First-principles data

| Compound | Space group | Case | Functional | Remark | Result |
|---|---|---|---|---|---|
| rhombohedral Fe3Ni4 | R3, rhombohedral | - | DFT (r2SCAN) | - | spin polarization around the Fermi energy -66.65 %; highest spin moment of any atom 3.021 μ_B |
| orthorhombic MgTi2O4 | Cmcm, orthorhombic | +3% equibiaxial strain in (001) | DFT-PBEsol | - | DOS within ~0.4 eV of EF 0.463 states/eV per atom; energy difference ΔE with respect to the unstrained lattice 20.82 meV per atom; mean in-plane stress σ∥ (positive = tensile) 11.30 GPa |
| tetragonal In4GaP5 | I-4, tetragonal | - | SevenNet-l3i5+D3(BJ) (machine-learned potential) | - | formation energy -0.22 eV/atom |
| triclinic C2H2BClF3N | P-1, triclinic | under 1.5 GPa | DFT (LDA) | doubtful | conduction-band effective mass 6.09 m₀ |
| monoclinic HfAsO4F | C2/m, monoclinic | - | DFT (r2SCAN) | doubtful | orientationally averaged effective hole mass (harmonic average) 4.032 m₀ |
| C22H18B2 | P21/c | at 4 GPa | non-SCC DFTB+LJ (tight binding) | doubtful | orientationally averaged effective hole mass (harmonic average) 8.178 m₀ |
| triclinic PdPt3Si4 | P-1, triclinic | -4.5% strain along the [100] axis, no transverse cell relaxation | vdW-DF3-opt1 | - | DOS within ~0.4 eV of EF 0.246 states/eV per atom |
| orthorhombic NiSi2P3 | Imm2, orthorhombic | uniaxial strain ∥ [001]: -1.5% | DFT (r2SCAN) | - | d_max from Si to its first coordination shell 2.267 angstrom; average Poisson strain 0.512 % |